Simulation summary

r2SCAN gives an O atom (bonded to 1 In, 1 Ga and 2 Zn; 3.38 Å from the defect) at an O vacancy (charge +2; the missing O was bonded to 2 In, 1 Ga and 1 Zn; nearest metals In at 2.3 Å, Zn at 2.4 Å, In at 2.5 Å, Ga at 2.8 Å and Zn at 3.3 Å) in amorphous InGaZnO<sub>4</sub> (remark: such values missed their lab check; a learned potential made the glass) a NQCC C_Q for ¹⁷O of 2.97 MHz and a η<sub>Q</sub> of 0.87.